Simulation summary

When the La_In defect in zinc-blende InP (charge state q = 0) is calculated with PBEsol (partly with r2SCAN force constants) + T-matrix (remark: not checked against measurements; from a small supercell, whose images affect the defect strongly), the ν_res, lowest resonant scattering frequency of phonons, sharp or broad, from phase shifts is 1.1 THz.
We ran r²SCAN on the H_i–Y_Hf pair in ZrHfO4 (Pc) (ferroelectric orthorhombic phase with alternating (001) planes of Hf and Zr, q = -2) (remark: such values missed their lab check) and found that its O 1s initial-state CLS (binding-energy scale, perfect-crystal reference) of one atom at a distance of 4.2 Å from the defect centre is -0.44 eV.
We ran transition-state theory on rev-vdW-DF2//r2SCAN+rVV10 on the reaction SnH4(g) → SnH3* + H* (dissociative adsorption) at neighbouring atoms of two dimers in one row (bare Ge and bare Ge) on clean Si(001)-(2×1) (slab model with a 2.36 nm² lateral cell) (remark: r2SCAN+rVV10 missed its lab check on barriers; a barrierless path may exist; a state with two lone dangling bonds may have a lower, spin-polarized form) and found that its base-10 logarithm of the rate constant (s⁻¹) at 800 °C, with the adsorbed state as the initial state is 10.3 and its base-10 logarithm of the rate constant (s⁻¹) at 1000 °C, with the adsorbed state as the initial state is 10.5.
We ran HSEsol on the Mg_Ga–Cl_O pair in β-Ga2O3 (lowest formation energy configuration for each q) (remark: not checked against measurements) and found that its (+1/0) CTL above the VBM is 0.40 eV, its pressure derivative of the (+1/0) level position above the valence-band maximum is -9 meV/GPa and its ∂(E_CBM − ε(+1/0))/∂P is 53 meV/GPa.
When atomic N adsorbed on GaAs(100)-(2×2), ending in As-S pairs (adsorbate density 0.78 nm^-2) is calculated with ωB97M-V//r2SCAN+rVV10 (remark: not checked against measurements), the ΔE_ads (negative means binding) is -3.88 eV and the E(adsorbate/surface) − E(surface) − ½E(N2) is 1.12 eV.
When the Bi_Y defect in cubic Y2O3 (Y sublattice position coordinated by 6 O atoms, mean separation 2.28 Å, total spin magnetization 1 μB (charge state -1), 0 μB (charge state -2), metastable state of the -2 defect) is calculated with HSE06 (remark: one charge is never the lowest (negative U); such energies were too low in their lab check), the E_abs for electron photoemission to the conduction band from q = -2 (vertical) is 2.32 eV.
When the Be_B–Be_B pair in cubic BN (lowest formation energy configuration for each q) is calculated with DD-r2SCAN (remark: the pair may not be bound; not checked against measurements), the lowest principal value of the defect elastic dipole, q = -2, Fermi energy at the valence-band maximum (expansion positive) is 13.7 eV, the elastic dipole tensor, middle principal component, q = -2, EF at VBM, positive if the defect expands the lattice is 15.1 eV and the highest elastic dipole principal value for the defect with charge -2, Fermi level at the top of the valence band (expansion positive) is 16.1 eV.
We ran r²SCAN on Ni migration by the vacancy mechanism in RuSi (Pm-3m) (on Si's site, paired with a vacancy of Si) and found that its Q_Bader(Ni), lowest-energy state is 0.19 e, its magnetic moment of Ni in the lowest-energy state is 0.87 μB, its relaxation volume in the lowest-energy state is -7.0 Å³, its closest Ni-Ru contact in the lowest-energy structure is 2.54 Å and its closest Ni-Si contact in the lowest-energy structure is 2.85 Å.
When an N vacancy near the interface of SiO2 on GaN(1-100) (6.2 Å into the GaN from interface 1, at a site bonded to 4 Ga) is calculated with HSE06 (remark: one site in one model), the net spin moment of the cell at charge +3 is 0.00 μB and the nearest Ga–Ga spacing across the vacancy for q = +3 is 3.83 Å.
We ran HSE06 on r2SCAN geometries on an O atom (bonded to 1 In and 2 Zn; 3.93 Å from the defect) at an O vacancy (charge 0; the missing O was bonded to 1 In and 2 Zn; nearest metals Zn at 1.4 Å, Zn at 1.7 Å, In at 1.9 Å, Zn at 3.4 Å and Zn at 3.5 Å) in amorphous In-Zn oxide (In:Zn = 1:1) (remark: such values missed their lab check; a learned potential made the glass) and found that its ¹⁷O quadrupolar coupling constant C_Q is 5.40 MHz.
When the band of the Ga-O stretch of O bonded to Ga and Mo (mixed with the Mo-O stretch of O bonded to Ga and Mo; one mode per cell) at the reacting site before the step O-MoO2Cl* + H2O → O-MoO2(OH)* + HCl (earlier: MoO2Cl2 binds at O-H and loses Cl as HCl) on amorphous InGaZnO4 with 6.9 OH/nm² (computational cell 1.2 nm² in area) is calculated with r2SCAN+rVV10 (remark: such values missed their lab check in r2SCAN+rVV10; one small patch, and a learned potential made the glass; less sure, as it couples to atoms that were held), the ω_harm is 484 cm-1 and the harmonic wavenumber after deuteration (H → D) is 479 cm-1.
When Ga on Si's site next to S on O's site in α-quartz SiO2 (P3221) (charge 0, spin 1/2, about C1 symmetry, nucleus: Ga with 3 O at 1.76 to 1.79 Å and 1 S at 2.34 Å, part of the defect, 2.34 Å from the atom with the most spin) is calculated with r2SCAN on HSE06 geometries (remark: the isotropic part lacks core polarization; in a test radical the isotropic part was over 25% off the all-electron value), the isotropic hf interaction constant a of ⁶⁹Ga is -44.5 MHz and the dipolar hyperfine coupling T(⁶⁹Ga) (A∥ = A_iso + 2T) is -2.28 MHz.
When polar orthorhombic (Pca21) ZrO2 ((101) film at 0% biaxial strain, uniform polarization reversal through the tetragonal structure) is calculated with r2SCAN+rVV10, the average anion displacement relative to the cations is 0.577 Å and the path-averaged dynamical charge of the anion is -1.97 e.
We ran ωB97X-D3(BJ) on the gas-phase TS for protolytic formation of SiF3NHC(CH3)3 from SiF4 and (CH3)3CNH2 with release of HF (reaction path with 2S+1 = 1) and found that its breaking Si–F bond length is 2.16 Å, its MBO(Si–F) for the breaking bond is 0.39, its breaking H–N bond length is 1.28 Å, its MBO(H–N) for the breaking bond is 0.45, its length of the developing silicon–nitrogen bond is 1.79 Å and its Mayer bond order of the developing silicon–nitrogen bond is 0.96.
When an O atom (bonded to 2 In and 2 Zn; 3.67 Å from the defect) at an O vacancy holding two H (charge +2; as one H on metal and a hydroxyl; the missing O was bonded to 3 In and 1 Zn; nearest metals Zn at 1.7 Å, In at 2.0 Å, In at 2.6 Å, In at 3.0 Å and In at 3.6 Å) in amorphous InZnO_x (In/Zn = 1/3) is calculated with r²SCAN (remark: such values missed their lab check; a learned potential made the glass), the ¹⁷O quadrupolar coupling constant C_Q is 2.66 MHz and the asymmetry ηQ of the quadrupole coupling tensor is 0.85.
When the Sr_Hf–Nb_Hf pair in m-HfO2 (charge -2, spin 1/2, about C1 symmetry, nucleus: Sr with 7 O at 2.29 to 2.47 Å, part of the defect, 3.31 Å from the atom with the most spin) is calculated with HSE06, the ⁸⁷Sr quadrupole coupling e²Qq/h is 40.1 MHz, the asymmetry of the EFG tensor is 0.77 and the ∫(ρ↑ − ρ↓) dV over the atom's Voronoi cell is 0.000 electrons.
When CH3NCH2 adsorbed on Si-terminated RhSi(011) (MnP type, axes b < a < c) carrying 12.6 preadsorbed Si per nm² (slab area 1.58 × 10⁻¹⁴ cm² per cell) is calculated with r2SCAN+rVV10//rev-vdW-DF2 (remark: the same calculation in rev-vdW-DF2 missed its lab check on clean surfaces; the surface itself rearranges; the search may have missed a lower arrangement of the layer), the binding energy to the surface (negative if bound) is -2.44 eV and the ΔΔE_ads vs. clean surface (positive = weaker binding) is -0.79 eV.
We ran PBEsol at r2SCAN's lattice on Al on La's site next to Sr on La's site in hexagonal La2O3 (P-3m1) (charge -1, C1 but nearly Cs symmetry, local vibrational mode: the 2nd highest of 4, mostly of atoms other than the defect's Al) (remark: its lab check passed, but had no case like this) and found that its harmonic vibrational wavenumber is 638 cm-1.
When gaseous GeCl3(OPh) (name: trichloro(phenoxy)germane) is calculated with binary-encounter-Bethe (BEB) theory on G0W0 levels//ωB97X-D3(BJ) (remark: not checked against measurements), the total ionisation cross section σ_ion for 10 eV electrons is 0.208 Å², the total ionisation cross section σ_ion for 12 eV electrons is 0.871 Å², the total ionisation cross section σ_ion for 15 eV electrons is 3.74 Å², the total ionisation cross section σ_ion for 20 eV electrons is 9.96 Å², the total ionisation cross section σ_ion for 30 eV electrons is 18.9 Å² and the total ionisation cross section σ_ion for 50 eV electrons is 26.2 Å².
When the band of the antisymmetric Si-H stretch of SiH3 bonded to Si (4 modes per cell) at the reacting site after the step Si2H6(g) → SiH3* + SiH3* (at the two atoms of one dimer (bare Si and bare Si)) on (001)-oriented Si0.75Ge0.25 (2×1 surface, H-capped apart from the active site) (computational cell 2.4 nm² in area) is calculated with rev-vdW-DF2 (remark: not checked against measurements; the product may have lower forms), the IIR per cell (E ⊥ surface) is 15 km/mol.
When interstitial O in MgZnSe2 (P-4m2) (an ordered alloy) is calculated with HSE06 (remark: a lower state may be missing; the host's gap may be too narrow; this method missed its lab check), the (+1/0) CTL above the VBM is 0.20 eV, the donor ionization energy (+1/0) is 2.74 eV, the (0/-2) CTL above the VBM is 1.96 eV and the (0/-2) CTL below the CBM is 0.98 eV.
We ran dielectric-dependent r2SCAN hybrid on r2SCAN geometries on Ni on Si's site at the perfect 60° dislocation in Si (Fd-3m) (Burgers vector 1/2⟨110⟩, line along ⟨110⟩, glide plane (111), core structure: glide set, with a 5/7 ring and its core atoms paired along the line, one defect per 15.4 Å of line) (remark: the same calculation in r2SCAN missed its lab check) and found that its defect–dislocation binding energy at midgap EF, q = 0 at the core and q = -1 in the bulk, positive for attraction is 2.03 eV.
When an ordered monolayer of the phosphonic acid C4H11O3P (R-PO(OH)2 → RPO3H* + H*, R = butyl, H* on a surface anion) on bare α-Al2O3(1-102) (4.11 molecules per nm², 1 per cell) is calculated with rev-vdW-DF2 (remark: this kind of calculation missed its lab check), the d_SAM (top uncoated-surface atom to top adsorbate atom, excl. H) is 6.7 Å.
We ran HSE06-D3(BJ)//r2SCAN+rVV10 on the reaction Al* + F* + SiI4(g) → AlI* + SiFI3(g) at a top Al atom (originally bonded to 6 F) on six-coordinate site of α-AlF3(01-12) (periodic surface cell, 1.92 nm² in area) (remark: not checked against measurements) and found that its energy change on ligand uptake is -0.06 eV.
When the gas-phase dissociation LaCl2(OEt) → LaCl(OEt) + Cl is calculated with B2GP-PLYP-D3(BJ)//ωB97X-D3(BJ) (remark: not checked against measurements), the bond dissociation energy at 0 K is 5.24 eV.
When the H_i defect in cubic Sc2O3 (total spin moment of 0 μB in the +1 charge state and 1 μB in the 0 charge state) is calculated with HSE06 (remark: one charge is never the lowest (negative U); such energies were too low in their lab check), the E_abs for electron photoemission to the conduction band from q = 0 (vertical) is 5.39 eV and the vertical emission energy for radiative capture of a hole by the defect in charge state 0 is 0.32 eV.
We ran RPBE on r2SCAN geometries on vacancy-mediated migration of In in AlOs (Pm-3m) (substitutional on the Al site, paired with an Al vacancy, chemical potentials limited by the elemental phases or spontaneous vacancy formation, competing compounds neglected) (remark: the same calculation in r2SCAN missed its lab check; an upper bound; diffusion in real samples may be far faster) and found that its activation energy of diffusion with equilibrium vacancies, Os-rich is 5.37 eV and its activation energy of diffusion with equilibrium vacancies, Al-rich is 6.10 eV.
When the reaction Al(CH3O)I2* → Al(CH3O)I* + I* on Al-terminated D023-ZrAl3(110) is calculated with harmonic transition-state theory on r2SCAN+rVV10//rev-vdW-DF2 (remark: the same calculation in rev-vdW-DF2 missed its lab check on barriers), the decadic logarithm of the forward rate coefficient in s⁻¹ at 200 °C is 11.8, the decadic logarithm of the forward rate coefficient in s⁻¹ at 300 °C is 11.9, the decadic logarithm of the forward rate coefficient in s⁻¹ at 400 °C is 12.0, the log10 of the site-normalized backward rate constant in s⁻¹ at unit coverages, 300 °C is 11.9 and the common logarithm of the reaction probability per molecule striking the surface from the gas at 300 °C is 0.0.
We ran PBEsol on interstitial C in a stack of monoclinic HfO2(010) between TiN(001) electrodes with 3.7 more O per nm² (in the electrode's outer plane at interface 1, 9.4×10¹³ per cm²) (remark: one site in one model) and found that its Q_Bader(C) is -0.64 e.
When an oxygen vacancy near the a-SiO2/β-Ga2O3(010) interface (at a depth of 3.1 Å in amorphous SiO2 from interface 1, 2-fold coordinated by Si) is calculated with HSE06 (remark: one site in one model; this method missed its lab check), the 29Si isotropic hyperfine interaction at the main spin-bearing atom, charge state +1 is -358.0 MHz.
When the reaction H2O2* → OOH* + H* on Mo(110) precovered with 10.7 O per nm² (1.12 nm² cell) is calculated with harmonic transition-state theory on RPBE//rev-vdW-DF2 (remark: the layer has a lower arrangement that the search missed; any barrier to entering the layer is left out; only an estimate, as no saddle converged), the common logarithm of the reaction probability per surface collision from the gas phase at 300 °C, layer blocking not included is -10.9.
We ran LAK on r2SCAN geometries on an O atom (bonded to 4 In; 3.51 Å from the defect) at an O vacancy holding two H (charge +2; as one H on metal and a hydroxyl; the missing O was bonded to 2 In and 1 Ga; nearest metals Ga at 1.8 Å, In at 2.3 Å, In at 2.4 Å, Zn at 3.4 Å and Zn at 3.7 Å) in amorphous In-Ga-Zn oxide (In:Ga:Zn = 5:1:6) (remark: such values missed their lab check; a learned potential made the glass) and found that its ¹⁷O quadrupolar coupling constant C_Q is 2.77 MHz.